amorphous InGaZnO4 quenched at 270 K/ps, O atom (bonded to 2 In and 1 Zn; 2.90 Å from the defect) (the lower in coupling of 2 such) at an O vacancy (charge 0; the missing O was bonded to 1 In, 2 Ga and 1 Zn; nearest metals In at 1.2 Å, Ga at 1.7 Å, Ga at 2.3 Å, Zn at 2.6 Å and In at 3.6 Å) / HSE06 on r2SCAN geometries (remark: such values missed their lab check; a learned potential made the glass) / ¹⁷O NMR quadrupolar coupling parameter C_Q 4.96 MHz
substitutional defect Cl_O in an unsupported SnO sheet one monolayer thick / DFT-HSE06 (remark: the same atoms are lower as another defect; such values missed their lab check) / (+/0) thermodynamic transition level above the valence band edge 2.20 eV / donor ionization energy (+/0) 1.79 eV / ε(+1/0) − E_vac -3.90 eV / acceptor ionization energy (0/-) 2.72 eV / (0/-) thermodynamic transition level below the conduction band edge 1.27 eV / ε(0/-1) − E_vac -3.38 eV